First-principles data

formula, symmetry, system, theory, ΔV/V [%]
tetragonal AlB3N4, P-4m2, at 3 GPa, r2SCAN meta-GGA, -0.894
rhombohedral AsAt3, R-3, at 3 GPa, HSE06+D3, -19.12
tetragonal Ir2Zr2La, I4/mmm, at 1 GPa, r2SCAN meta-GGA, -0.741
1T-hafnium(IV) selenide, -, at 2 GPa, r2SCAN+D3(BJ), -5.195